{"formula": "amorphous gallium-zinc oxide (1:2 Ga:Zn)", "case": "O atom (neighbours Ga at 1.88 Å (which has 4 O), Zn at 2.01 Å (3 O), Zn at 2.06 Å (4 O), Zn at 2.10 Å (4 O); 2.31 Å from the defect) at an O vacancy holding one H (charge 0; as H on metal; the missing O was bonded to 2 Ga and 1 Zn; nearest metals Zn at 1.6 Å, Ga at 2.0 Å, Ga at 2.6 Å, Ga at 3.2 Å and Zn at 3.2 Å)", "xc": "r²SCAN", "remark": "not checked against measurements; a learned potential made the glass; it may ionize in a larger cell; this form is never the stable one in HSE06", "¹⁷O Fermi contact term [MHz]": -68.6, "¹⁷O hyperfine principal value (smallest in magnitude) [MHz]": -55.5, "intermediate-magnitude principal component of the oxygen-17 hyperfine interaction [MHz]": -55.9, "oxygen-17 principal hyperfine parameter A of largest magnitude [MHz]": -94.3}
{"formula": "Ru2Al3", "sg": "I4/mmm", "case": "Ca on Ru's site, rich limits set by the pure elements or spontaneous vacancies, ignoring other compounds", "xc": "PBEsol on r2SCAN geometries", "remark": "not checked against measurements", "defect formation energy of dissolved Ca, Ru-rich chemical potentials, bulk Ca reference [eV]": 3.31, "defect formation energy of dissolved Ca, Al-rich chemical potentials, bulk Ca reference [eV]": 1.64}
{"formula": "polar o-phase (Pca21) HfO2 (011) film with 8 layers of metal ions and vacuum on both sides", "case": "P_s along c, 2 × (OH⁻ on the + face, H⁺ on the − face) adsorbed per cell of area 37 Å²", "xc": "HSE06 on r2SCAN+rVV10 geometries", "remark": "not checked against measurements; includes the effect of the field from its faces' net charge; the bare film is only metastable; it may have no barrier to the lower form; only metastable", "total-energy change per pair of compensating surface charges, relative to the bare film, with H2O consumed (negative if favored) [eV]": -1.379}
{"formula": "acid dissociation [WO2(C2H4NO2)(C2H5NO2)(OH)] ⇌ [WO3(C2H4NO2)(C2H5NO2)]⁻ + H⁺ in water", "case": "ligand, in any protonation state: glycinate", "xc": "ωB97M-V/SMD//B3LYP-D4 with 12 explicit outer waters", "remark": "this method missed its lab check; the method's mean absolute error on like measurements is 1.6 log units", "acid ionization constant (pK_a) at 25 °C": 0.2, "standard Gibbs free energy of reaction at 25 °C [kJ mol⁻¹]": 1.2}
{"formula": "HfB2", "sg": "P6/mmm", "case": "Hf-site Os", "xc": "optB86b-vdW on r2SCAN geometries", "remark": "not checked against measurements; may not be converged with the cell's size", "solution energy of Os relative to bulk Os and bulk Hf [eV]": 5.25}
{"formula": "clean (110) surface of tantalum", "case": "C atom (in C3H9Si; bonded to 3 H and Si, and to Ta of the surface; one of 2 alike) of reacted SiMe3Cl (split into C3H9Si (on Ta) and Cl (on Ta)), surface coverage 0.81 nm⁻²", "xc": "PBEsol ΔSCF on r2SCAN+rVV10 geometries", "remark": "not checked against measurements; other products may be lower", "work-function-corrected C 1s BE shift (adsorbate-free surface Φ added) relative to C bonded to 3 H and Si in gas-phase TMSCl [eV]": -1.33}
{"formula": "amorphous indium-gallium oxide (3:1 In:Ga)", "case": "In atom (neighbours O at 2.06, 2.13, 2.14 and 2.32 Å; H at 1.95 Å; nearest metal In at 3.33 Å; 1.95 Å from the defect) at interstitial H (charge -1; as H on metal; nearest metals In at 2.0 Å, In at 2.1 Å, In at 2.1 Å, In at 2.4 Å and In at 4.0 Å)", "xc": "HSE06 ΔSCF on r2SCAN geometries", "remark": "not checked against measurements; a learned potential made the glass; usually not the lowest form at this charge; without the cell's charged background, about 0.2 eV higher per unit of positive charge", "In 3d core-level binding energy shift relative to the In average in the defect-free film [eV]": 0.18}
{"formula": "bare θ-TaN(0001), ending in Ta", "case": "ordered monolayer of the phosphonic acid C8H19O3P (R-PO(OH)2 → RPO3H* + ½ H2, R = octyl), coverage 4.48 molecules nm⁻², 1 per surface cell", "xc": "optB88-vdW on rev-vdW-DF2 geometries", "remark": "this kind of calculation missed its lab check; such changes were mostly too negative; noisy by about 0.05 eV", "change in work function after coating (Δφ) [eV]": -3.46}
{"formula": "reaction CHC* → CH* + C* on Sc/Si-terminated ScSi(010) (axes c < a < b)", "xc": "r2SCAN+rVV10//rev-vdW-DF2", "remark": "the same calculation in rev-vdW-DF2 missed its lab check", "activation barrier relative to the adsorbed reactant [eV]": 1.74}
{"formula": "first intermediate in the aqueous cleavage of the Si-O bond of Si-OH at a corner of the cage Si4O6, whose other corners bear H (a cluster model of SiO2) by OH⁻", "case": "3 further explicit waters, etchant at 1 mol/L, associative path; at this point: adduct", "xc": "ωB97M-V/SMD//B3LYP-D4", "bond order (Wiberg) of the Si–O linkage to the departing fragment": 0.59, "charge of the central Si in Knizia's intrinsic atomic orbital scheme [e]": 1.84, "IAO atomic charge on the departing O atom [e]": -0.90}
{"formula": "AlF3", "case": "recoil event initiated on the aluminum sublattice, α-AlF3, 6 F neighbours, 176-atom supercell at 0 K, PKA direction [1 -0.81 -0.19 0.09], 38° from the closest bond direction, impact parameter 1.0 Å with the F atom 3.4 Å ahead", "xc": "r2SCAN molecular dynamics", "remark": "not checked against measurements", "displacement threshold energy E_d for creating a stable defect of any kind [eV]": 41.0, "displacement threshold energy E_d for creating a Frenkel pair of any atom [eV]": 41.0}
{"formula": "monoclinic Ga2O3", "case": "Ga-site vanadium, charge 0, spin 1, on the Ga site with 6 O at a mean 2.00 Å, about Cs symmetry, nucleus: Ga with 6 O at 1.94 to 2.08 Å, 3.05 Å from the atom with the most spin, mean of 2 alike", "xc": "HSE", "⁶⁹Ga quadrupole coupling constant [MHz]": 9.35, "η": 0.38, "integrated spin magnetization in the atom's Voronoi volume [electrons]": 0.005, "site-projected net spin of s character (PAW sphere) [electrons]": 0.004, "atomic p spin population ρ_p (PAW sphere) [electrons]": 0.001}
{"formula": "reaction MoO2I2(g) + SiH2Cl2(g) → MoO2(SiHCl2)I(g) + HI(g)", "xc": "r2SCAN-D4//ωB97X-D3(BJ)", "remark": "not checked against measurements; a species has a lower, rearranged form", "enthalpy change from reactants to products at 298 K [kJ mol⁻¹]": 125.7}
{"formula": "the gas-phase protolysis PtF6 + CH3CH2OH → Pt(CH3CH2O)F5 + HF", "xc": "PW6B95-D3(BJ)//ωB97X-D3(BJ)", "remark": "the same calculation in ωB97M-V missed its lab check on activation energies; strong spin-orbit coupling is left out", "TS enthalpy at 298 K vs. separated reactants (triplet path, step 2 of 2) [kJ mol⁻¹]": -48.2}
{"formula": "Si–O bond cleavage in Si(OH)3-OSiH3 (a cluster model of SiO2) by H3PO4 in aqueous solution", "case": "explicit solvation by 6 further H2O, 1 mol dm⁻³ etchant, by an associative mechanism", "xc": "ωB97M-V/C-PCM//B3LYP-D4", "remark": "this method missed its lab check", "Gibbs free energy of activation ΔG‡ at 25 °C for the greatest climb from the reactants or any previously reached minimum [kJ mol⁻¹]": 72.8, "decadic logarithm of the Eyring–Polanyi rate per bond in s⁻¹ at 25 °C with etchant at 1 mol dm⁻³": 0.0}
{"formula": "a-SiO2 surface at a coverage of 4.1 OH/nm²", "case": "band of the O-H stretch of OH bonded to Si (2 modes per cell) at the reacting site before the step O-H* + SiMe3(OMe) → O-SiMe2(OMe)* + CH4, supercell cross-section 1.5 nm²", "xc": "r2SCAN+rVV10", "remark": "such values missed their lab check in r2SCAN+rVV10; one small patch, and a learned potential made the glass", "harmonic freq. (intensity-weighted avg.) [cm^-1]": 3847, "fundamental frequency in the Morse oscillator model [cm^-1]": 3662, "harmonic band position after H → D exchange [cm^-1]": 2801}